Computed values

MACE-MPA-0 (machine-learned potential) gives a neutral In monovacancy (site 1 of 3) in ordered Sc$_{0.4}$In$_{0.6}$N [R3m, rhombohedral] (30-atom simulation cell, with respect to the elemental phases) a formation energy of 4.99 eV.
r2SCAN+D4 gives the (11$\bar{2}$0) face of Zn$_2$Hg$_2$S$_3$Te [P3m1, trigonal] (film 6.1 angstroms in thickness) an electron affinity of 3.99 eV.